Simulation summary

With HSE06 hybrid DFT, we obtain for the nitrogen vacancy with an added hydrogen atom near the interface of Si3N4 deposited on the polar faces of GaN (interface 1, GaN (0001) (Ga face)/amorphous Si3N4, d = 1.2 Å into the Si3N4) (remark: one site in one model) a net spin magnetic moment in charge state 0 of 0.00 Bohr magnetons, a nearest-neighbour distance of the H atom (H–Si), q = 0 of 1.458 Å and a net atomic charge on the H atom from IAO population analysis, charge state 0 of -0.16 e.

With HSE06 hybrid DFT, we obtain for carbon interstitial near the heterointerface of an amorphous HfO2 film on amorphous InGaZn4O7 (1.1 Å into the amorphous InGaZn4O7 from interface 2, bonded to 3 O at charge +4, bonded to 1 In + 2 O at charge 0) (remark: one site in one model; its depth differs with its charge) a net spin magnetic moment in charge state +4 of 0.00 Bohr magnetons, a nearest-neighbour distance of the C atom (C–O), q = +4 of 1.224 Å and a net atomic charge on the C atom from IAO population analysis, charge state +4 of 0.75 e.

With HSE06 hybrid DFT, we obtain for boron interstitial near the heterointerface of an amorphous SiO2 film on amorphous InGaZnO4 (on the a-SiO2 side, 0.6 Å from interface 2, bonds to O: 3 at charge +3, 3 at charge +1) (remark: one site in one model; the defect moves or rebonds away from this site) a net spin magnetic moment in charge state +3 of 0.00 Bohr magnetons, a nearest-neighbour distance of the B atom (B–O), q = +3 of 1.336 Å and a net atomic charge on the B atom from IAO population analysis, charge state +3 of 0.68 e.

Calculations on an As dangling bond (backed by two Ga and one Al) with added OH near the interface of Al2O3 on As-terminated GaAs(001) (depth 1.0 Å in GaAs from interface 2, between its lower As-terminated (001) face and Al2O3) with HSE06 hybrid DFT (remark: one site in one model; the passivant also bonds to other atoms) yield a net spin magnetic moment in charge state 0 of 0.00 Bohr magnetons.

Calculations on N replacing O, plus added H, near the interface of an amorphous HfO2 layer on amorphous In2O3 (0.6 Å into the a-In2O3 from interface 1) with HSE06 hybrid DFT (remark: one site in one model) yield a net spin magnetic moment in charge state +2 of 0.00 Bohr magnetons.

Calculations on interstitial O near the interface of amorphous HfO2 on amorphous InGaZnO4 (6.9 Å into the amorphous InGaZnO4 from interface 2, bonded to 1 In + 1 O + 1 Zn at charge 0, bonded to 1 Ga + 3 Zn at charge -2) with HSE06 hybrid DFT (remark: one site in one model; the defect moves or rebonds away from this site; its depth differs with its charge) yield a net spin magnetic moment in charge state -2 of 0.00 Bohr magnetons, a nearest-neighbour distance of the O atom (O–Ga), q = -2 of 1.926 Å and a net atomic charge on the O atom from IAO population analysis, charge state -2 of -1.12 e.

Calculations on one S atom on free-standing monolayer 1H-WS2 with two S vacancies, one in each face and as close as they can be (TS geometry for crossing the membrane) with RPBE-D3(0) on r²SCAN+rVV10 geometries (remark: bonds of the sheet break open; changing places with one of the sheet's atoms may be far easier) yield a total spin magnetic moment of 2 Bohr magnetons.

Calculations on a complex of added chlorine and a trivalent silicon center (back-bonded to three C) near the interface in structural model 2 of SiO2-covered polar-face 4H-SiC (0.8 Å deep in 4H-SiC, interface 1, Si-face (0001) 4H-SiC/SiO2) with HSE06 hybrid DFT (remark: one site in one model) yield a net spin magnetic moment in charge state 0 of 0.00 Bohr magnetons, a nearest-neighbour distance of the Cl atom (Cl–Si), q = 0 of 2.018 Å and a net atomic charge on the Cl atom from IAO population analysis, charge state 0 of -0.21 e.

Calculations on a Si dangling bond (backed by two Si and one Ge) with N in place of the Si near the interface of SiO2 on Si0.5Ge0.5(001) strained to Si (d_int = 0.8 Å (in Si0.5Ge0.5, from interface #2)) with HSE06 hybrid DFT (remark: one site in one model) yield a net spin magnetic moment in charge state -2 of 0.00 Bohr magnetons, a nearest-neighbour distance of the N atom (N–Si), q = -2 of 1.675 Å and a net atomic charge on the N atom from IAO population analysis, charge state -2 of -1.09 e.

Calculations on interstitial H near the interface of Al2O3 on In-terminated InAs(001) (2.0 Å into the InAs from interface 2, the lower cation-terminated (001) face of InAs against Al2O3, bonded to 1 As at charge +1, bonded to 1 In at charge -1) with HSE06 hybrid DFT (remark: one site in one model) yield a net spin magnetic moment in charge state +1 of 0.00 Bohr magnetons, a nearest-neighbour distance of the H atom (H–As), q = +1 of 1.509 Å and a net atomic charge on the H atom from IAO population analysis, charge state +1 of 0.03 e.

Calculations on near-interface V_Si in a SiO2/Si0.75Ge0.25(110) stack (Si0.75Ge0.25 strained to Si) (8.7 Å into the Si0.75Ge0.25 from interface 1, site bonded to 4 Si) with HSE06 hybrid DFT (remark: one site in one model) yield a net spin magnetic moment in charge state +1 of 1 Bohr magnetons, a smallest Si-Si interatomic distance across the vacant site (charge state +1) of 2.93 Å and a maximum on-site spin moment from Hirshfeld partitioning, on Si, charge state +1 of 0.42 Bohr magnetons.

Calculations on N replacing O, plus added H, near the interface of an amorphous Al2O3 layer on amorphous InGaZnO4 (2.7 Å into the a-Al2O3 from interface 1) with HSE06 hybrid DFT (remark: one site in one model; the passivant doesn't stay bonded at the defect) yield a net spin magnetic moment in charge state +2 of 0.00 Bohr magnetons.